crystal; case; functional; remark; bond length between adsorbate F and surface Hf [Å]; H···A distance as acceptor A in O–H···A [Å]; vertical position with respect to the top non-H surface atom prior to adsorption [Å]
(-111) face of monoclinic-phase HfO2 hydroxylated to 2.3 terminal and 2.3 bridging OH nm⁻² with 2.3 coadsorbed H2O nm⁻²; "F atom (bonded to Hf of the surface; accepting an H bond from O) of reacted NF3 (split into FNO (with O from the slab, with no bond to the surface) and 2 × F (on Hf)), coverage 0.76 per nm²"; r2SCAN+rVV10; other products may be lower; 2.03; 1.76; -0.4